DFT results

| Formula | Symmetry | System | Method | Result | experiment |
|---|---|---|---|---|---|
| LuAlO3 | R3c | on the lattice of InAlO3 | PBE | static dielectric constant 14.9 | LuAlO3 (hexagonal): static permittivity 10 (film, accumulation capacitance) |
| VNbO4 | Cmmm, no. 65 | under uniaxial strain of -4.5% in the [100] direction, other dimensions fixed | PBEsol | mean distance to the nearest neighbour 1.932 Å; shortest distance from O to its first shell of neighbours 1.908 Å; longest distance from O to its first shell of neighbours 2.008 Å | - |
| Ti6ZnSn | P-6m2, no. 187 | biaxially strained by -1% in the (11-20) plane | PET-OMAD-S (machine-learned potential) | volume 16.5 Å³ per atom | - |
| Mo2Ir | Fm-3m | on the lattice of Mo2Co | PBE | density of states within about 0.2 eV of the Fermi level 0.741 states/eV per atom; mean Fermi velocity 4.892 10⁵ m/s | - |
| NaAuRe2O8 | I-4 | - | SevenNet-0 (machine-learned potential) | lowest optical phonon at the zone centre (negative if imaginary) -26.00 cm⁻¹ | - |
| CrPO5 | P4/n, no. 85 | - | PBEsol | mean electron effective mass 2.69 electron masses | - |
| Pb2ZrTiO6 | P4/mmm, no. 123 | - | PBEsol | formation energy -2.41 eV per atom | - |
| InGaPAs | R3m, no. 160 | biaxially strained by +1% in the (0001) plane | PET-OMat-S (machine-learned potential) | volume 25.5 Å³ per atom | - |